Simulation summary

formula	symmetry	system	method	remark	CBM effective mass [m_0]
rhombohedral BaAl2HfO6	R32, no. 155	-	r2SCAN+D3(BJ)-ATM	-	0.61
monoclinic Ga5AlN6	Cm, no. 8	-3.6% [010] uniaxial strain, lateral dimensions fixed	LDA	-	0.21
hexagonal MoSeTe	P-6m2, no. 187	-	r²SCAN	-	0.70
Al4P3As	Cm	-3.6% uniaxial strain along [010], other dimensions held	GLLB-SC	doubtful	0.33
Na6Se2O8FCl	Fm-3m	on the lattice of Na6S2O8FCl	PBEsol	-	0.54
orthorhombic AlB2N3	Fmm2, no. 42	under an applied pressure of 1 GPa	rev-vdW-DF2	-	0.48
rhombohedral Li2TaNbSe6	R3, no. 146	-	PBE	-	0.80
monoclinic Ga2ScBN4	Pm, no. 6	same cell size and shape as Ga2AlBN4	r²SCAN	-	0.34